gaseous XeF3⁻, singlet, anion of: xenon trifluoride by ωB97X-D3(BJ) → min. Xe-F distance (centre to ligand) 1.995 Å, longest center-to-ligand Xe–F distance 2.494 Å, smallest angle subtended at xenon by two bonded fluorine atoms 73 deg, widest angle at xenon between two Xe–F bonds 165 deg